DFT results

1. Cs2 Mg2 Sn1 Te4 [C2/m]: r2SCAN+rVV10 b-axis hole mass m_h,b 0.42 m₀, effective mass of holes at 3° to the c-axis 1.0 m₀, hole eff. mass (3° from bc-plane normal) 3.8 m₀
2. C₃H₅KN₂O₅ [Pnnm]: r2SCAN+rVV10 hole effective mass along a 1.1 m₀, b-axis hole mass m_h,b 5.6 m₀
3. Ca1 K2 O4 Ti1 [Pmn2₁]: r²SCAN b-axis hole mass m_h,b 7.0 m₀, m_h* (∥ c) 28 m₀, hole effective mass along a 33 m₀
4. As1 O5 Rb1 Sn1 [Pna2₁]: r²SCAN m_h* (∥ c) 1.5 m₀, b-axis hole mass m_h,b 8.5 m₀
5. La2 Li1 Rb1 Se4 [Cmcm]: r2SCAN+rVV10 m_h* (∥ c) 0.69 m₀, hole effective mass along a 2.5 m₀, b-axis hole mass m_h,b 4.2 m₀
6. La2 Sc1 Se6 Y1 [P2₁/c]: r2SCAN+rVV10 hole effective mass at 7° from the normal to the ab plane 0.24 m₀, hole effective mass m_h* at 7° from [100] 1.1 m₀, b-axis hole mass m_h,b 1.1 m₀
7. TmCrO3 [Pnma]: r2SCAN+U hole effective mass along a 3.4 m₀, m_h* (∥ c) 3.9 m₀, b-axis hole mass m_h,b 4.2 m₀
8. F5 K1 N1 [C2/m]: r2SCAN+rVV10 hole effective mass along a 8.3 m₀, b-axis hole mass m_h,b 35 m₀
9. F2 Fe1 N2 [C2/m]: r2SCAN+rVV10 hole effective mass along a 41 m₀
10. F1 O2 Ru1 [Pnna]: r²SCAN hole effective mass along a 1.4 m₀, b-axis hole mass m_h,b 7.9 m₀, m_h* (∥ c) 21 m₀
11. Li2AcReN4 [Pmn21]: r²SCAN hole effective mass along a 0.94 m₀, b-axis hole mass m_h,b 1.1 m₀, m_h* (∥ c) 6.2 m₀
12. Al1 Rb2 Sb2 Tl1 [Ibam]: r2SCAN+rVV10 hole effective mass along a 0.46 m₀, m_h* (∥ c) 0.50 m₀, b-axis hole mass m_h,b 8.9 m₀
13. N6 Np1 U2 [C2/m]: r²SCAN hole effective mass along a direction 24° from [101] 1.4 m₀, hole effective mass along a direction 22° from [101̄] 3.1 m₀, b-axis hole mass m_h,b 3.2 m₀
14. Mg1 O9 Os2 Sr3 [P3̄m1]: r²SCAN hole effective mass in the ab plane 1.9 m₀, m_h* (∥ c) 4.2 m₀
15. trirutile Cr₂MoO₆: r2SCAN+U hole effective mass in the ab plane 4.2 m₀, m_h* (∥ c) 12 m₀
16. Ba2Mg(OH)6 [P21/c]: r²SCAN b-axis hole mass m_h,b 2.4 m₀, hole eff. mass (2° from bc-plane normal) 7.2 m₀, effective mass of holes at 2° to the c-axis 20 m₀
17. Pu1 Rb1 S4 [P4/nbm]: r²SCAN hole effective mass in the ab plane 3.2 m₀
18. As1 Au1 K1 Rb1 [Ama2]: r2SCAN+rVV10 b-axis hole mass m_h,b 1.6 m₀, hole effective mass along a 3.3 m₀, m_h* (∥ c) 4.3 m₀
19. C₆H₆AgLiN₄ [P2₁/c]: r2SCAN+rVV10 m_h* (∥ c) 0.85 m₀, hole effective mass perpendicular to the bc plane 45 m₀
20. Se2 Sn1 Sr1 [R3̄m]: r2SCAN+rVV10 hole effective mass in the ab plane 0.42 m₀, m_h* (∥ c) 0.34 m₀
21. Ag2 F8 Ni1 Tl1 [P2/m]: r2SCAN+U b-axis hole mass m_h,b 0.75 m₀, hole effective mass along [101] 1.5 m₀
22. K2 O3 Te1 [P3̄]: r²SCAN hole effective mass in the ab plane 5.6 m₀, m_h* (∥ c) 1.8 m₀
23. I6 Ni1 Tc1 [P3̄1m]: r2SCAN+U+rVV10 hole effective mass in the ab plane 1.3 m₀, m_h* (∥ c) 1.3 m₀
24. Li5 O5 W1 [C2/m]: r2SCAN+U b-axis hole mass m_h,b 1.9 m₀, hole effective mass along [101̄] 28 m₀